DFT results

GGA-PBEsol run on ZnSnAsSb in R3m, uniaxially strained by +1% along [1-100] finished: mean transverse strain ε_trans = -0.261 %
GGA-PBE run on YbReMnSb2 in P3m1, -0.75% uniaxial strain along [0001] finished: mean transverse strain ε_trans = 0.327 %